Simulation summary

short-circuited Hf(0001)/wurtzite Al0.75Y0.25N(0001)/Hf(0001) capacitor, 8 cation planes thick, ordered alloy with zigzag chains of the rarer cation, hcp Hf strained to fit the film, single domain, at the interface that the polarization points away from; r2SCAN+rVV10 (remark: not checked against measurements; the electrode is strained by up to 5.0%; an interface reacted); film–electrode spacing, measured from the outermost cations to the first electrode plane: 2.31 angstrom; buckling Δz of the first electrode plane: 0.14 angstrom; net charge of the nearer electrode half by Bader partitioning, normalised to interface area: 16.49 e/nm²; mean QTAIM charge of the outermost N atoms in the film: -2.09 e; height of the film's outermost N atom relative to its last cation plane: 3.57 angstrom
zero-bias MIM junction of FE HfO2(001) (Pca2_1) with Mo(110) on both sides, 8 cation planes thick, bcc Mo strained to fit the film, abrupt single-domain model, polarization counted from cubic fluorite, with 1/2 O added and 1/2 H added for each outermost cation at its top interface, polarized toward the top interface, at the interface that the polarization points toward; r2SCAN+rVV10 (remark: not checked against measurements); film–electrode spacing, measured from the outermost cations to the first electrode plane: 2.72 angstrom; buckling Δz of the first electrode plane: 0.28 angstrom; net charge of the nearer electrode half by Bader partitioning, normalised to interface area: 5.00 e/nm²; mean QTAIM charge of the outermost H atoms in the film: -0.47 e; mean QTAIM charge of the outermost O atoms in the film: -1.25 e; height of the film's outermost H atom relative to its last cation plane: 1.63 angstrom
shorted capacitor of wurtzite Al0.67Sc0.33N (0001) between a molybdenum (110) bottom electrode and a tungsten (110) top electrode, 8 cation planes thick, ordered alloy with zigzag chains of the rarer cation, bcc Mo and bcc W strained to fit the film, abrupt single-domain model, polarized toward the top interface, at the interface that the polarization points toward; r2SCAN+rVV10 (remark: not checked against measurements); film–electrode spacing, measured from the outermost cations to the first electrode plane: 2.62 angstrom; buckling Δz of the first electrode plane: 0.31 angstrom; net charge of the nearer electrode half by Bader partitioning, normalised to interface area: -3.81 e/nm²; mean QTAIM charge of the outermost N atoms in the film: -2.21 e; height of the film's outermost N atom relative to its last cation plane: -0.35 angstrom
shorted capacitor of polar (Pca21) Hf0.5Zr0.5O2 (001) on Ti-ended TiN(111) and under Ta(110), 8 cation planes thick, ordered alloy, rock-salt TiN and bcc Ta strained to fit the film, abrupt single-domain model, polarization counted from cubic fluorite, polarized toward the top interface, at the interface that the polarization points toward; r2SCAN+rVV10 (remark: not checked against measurements); film–electrode spacing, measured from the outermost cations to the first electrode plane: 2.64 angstrom; buckling Δz of the first electrode plane: 0.64 angstrom; net charge of the nearer electrode half by Bader partitioning, normalised to interface area: 0.94 e/nm²; mean QTAIM charge of the outermost O atoms in the film: -1.33 e; height of the film's outermost O atom relative to its last cation plane: 1.08 angstrom
TiN/o-Hf0.5Zr0.5O2/TiN stack in short circuit ((001)-oriented Pca2_1 film, Ti-terminated (111) electrodes), 8 cation planes thick, ordered alloy, rock-salt TiN strained to fit the film, abrupt single-domain model, polarization counted from cubic fluorite, with 1/2 H added for each outermost cation at its top interface, polarized toward the top interface, at the interface that the polarization points away from; r2SCAN+rVV10 (remark: not checked against measurements); film–electrode spacing, measured from the outermost cations to the first electrode plane: 2.79 angstrom; buckling Δz of the first electrode plane: 0.15 angstrom; net charge of the nearer electrode half by Bader partitioning, normalised to interface area: 6.22 e/nm²; mean QTAIM charge of the outermost O atoms in the film: -1.40 e; height of the film's outermost O atom relative to its last cation plane: 1.69 angstrom
RuO2/o-Hf0.5Zr0.5O2/RuO2 stack in short circuit ((001)-oriented Pca2_1 film, O-terminated (100) electrodes), 8 cation planes thick, ordered alloy, rutile RuO2 strained to fit the film, abrupt single-domain model, polarization counted from cubic fluorite, with 1/2 O removed and 1/2 N added for each outermost cation at its top interface, polarized toward the top interface, at the interface that the polarization points away from; r2SCAN+rVV10 (remark: not checked against measurements; an electrode reconstructed; the film became distorted at an interface; the film reconstructed here); film–electrode spacing, measured from the outermost cations to the first electrode plane: 1.69 angstrom; buckling Δz of the first electrode plane: 0.39 angstrom; net charge of the nearer electrode half by Bader partitioning, normalised to interface area: -0.96 e/nm²; mean QTAIM charge of the outermost O atoms in the film: -1.07 e; height of the film's outermost O atom relative to its last cation plane: 1.49 angstrom